First-principles data

compound, space group, functional, density of states at the Fermi level [per eV per atom]
Y7Co4InGe12, No. 83, r²SCAN, 0.43
Sc4AsTe4, No. 12, r2SCAN+rVV10, 0.30